Calculated properties

## CaLaAs (P4/nmm)
r2SCAN+rVV10 results
net magnetic moment: 0.00 μB/atom

## CsAgPdF₄ (I4̄m2)
r2SCAN+rVV10 results
net magnetic moment: 0.00 μB/atom

## CsBiF4 (P63/mmc)
DFT-HSE06 results
calculated band gap: 6.17 eV

## Rb₅Cu₄O₉ (Immm)
DFT-r2SCAN results
largest atomic moment: 0.92 μB
magnetisation: 0.00 T
lead of parallel spins over the best other order: -1 meV per magnetic atom